Calculated properties

A neutral V_Ti center in ZrTi3N4 (Pm-3m, No. 221) (Ti-rich) was studied in r2SCAN, where its unrelaxed formation energy E_f equals 3.67 eV and its net moment change equals 0.0 μB.